First-principles data

Calculations on the (110) surface of LiNbFeSn (F-43m) (6.5 Å film) with r2SCAN meta-GGA yield a work function of 3.46 eV.
With GGA-PBEsol, we obtain for a (10-10) slab of RhSr6Sb2 (about 8 Å thick (on the ordered crystal's own axes), with Ca for the outermost Sr) a work function of 2.91 eV.